First-principles data

With DFT-r2SCAN, we obtain for zeta-phase Ta$_4$C$_3$ an E$_{form}$ of -0.71 eV per atom.